DFT results

a-InGaZnO4 cooled at a rate of 3 × 10¹² K/s, O atom (bonded to 2 In and 2 Zn; 3.80 Å from the defect) at an O vacancy (charge 0; the missing O was bonded to 3 In; nearest metals In at 1.7 Å, In at 2.1 Å, In at 2.4 Å, Ga at 2.9 Å and Ga at 3.5 Å) | LAK on r2SCAN geometries (remark: such values missed their lab check; a learned potential made the glass) | ¹⁷O C_Q -1.38 MHz